Calculated properties

DFT-PBE predicts that PrPt$_{2}$O$_{4}$ (space group I4$_{1}$/a) has a formation energy per atom of -1.53 eV per atom. DFT (r2SCAN) gives V$_{2}$OsSi (space group P4$_{2}$/mmc) a formation energy per atom of -0.47 eV per atom. DFT-PBE gives Li$_{6}$NH$_{3}$ (space group R$\bar{3}$) a formation energy per atom of -0.34 eV per atom. hybrid DFT (HSE06) gives rosiaite-type strontium metaantimonate a formation energy per atom of -1.93 eV per atom.